DFT results

At the r2SCAN+rVV10 level, a disordered solid solution of MgZnSe (50% Mg) (P6_3mc, No. 186) shows a ΔH_mix of 14.1 meV per atom, a mixing enthalpy interaction parameter of 0.113 eV per shared site, a density of 4.25 g cm⁻³ and an excess volume relative to Vegard's law of 0.0 %. According to r2SCAN with HSE06 band edges, the point defect W(Sb) in Ba4NaO12Sb3 (Im-3m, No. 229) (remark: further charges may be stable) has an E_ZPL (hole capture, initial charge 0) of 3.00 eV, a relaxation energy for hole capture in charge state 0 of 1.03 eV, a mean phonon energy E_ph for capture of a hole by the 0 charge state of 75 meV, a lower-bound estimate of the Huang–Rhys parameter S for hole trapping in charge state 0 of 13.6, a ΔE_b (classical, nonradiative hole capture, q = 0) of 0.95 eV and a peak photon energy emitted if hole capture by the 0 charge state is radiative of 1.98 eV. At the DFT (r2SCAN) level, the (110) surface plane of Z phase (CrNNb) (CrNNb-terminated, with CrNNb beneath) shows a local moment on the chromium atoms nearest the surface of 2.22 μ_B. According to DFT (r2SCAN), the KLiO7P2Zn(110) surface (Pmc2_1, No. 26) (terminated by a half-occupied layer of K, with 2 O beneath, from the bulk band edges) has an IP of 6.7 eV. At the r2SCAN with HSE06 band edges level, the point defect Mg(Al) in Al5As3S3 (Pmm2, No. 25) (Wyckoff site 2g, x = 0, y = 0.35, z = 0.03, growth conditions minimizing the defect's E_form) (remark: further charges may be stable) shows an E_form at the VBM (q = 0) of 1.36 eV and an E_form at the VBM (q = -1) of 2.07 eV. According to DFT (r2SCAN), the O6P2Pd(210) surface (Pmna, No. 53) (terminated by a half-occupied layer of O, with PO beneath) has an energy separation of unfilled surface states below the conduction-band bottom of 1.03 eV and an azimuthally averaged tensile surface stress of 0.4 N/m. According to r2SCAN+rVV10, the rhenium oxytetrafluoride(20-1) surface (C2/c, No. 15) (F-terminated, with OF beneath) has a shift of the outer F atoms toward the vacuum, relative to the slab midplane of -0.76 Å. At the DFT (r2SCAN) level, the EuTl3(110) surface (Pm-3m, No. 221) (terminated by a half-occupied layer of Tl, with EuTl beneath) shows a local moment on the europium atoms nearest the surface of 6.98 μ_B.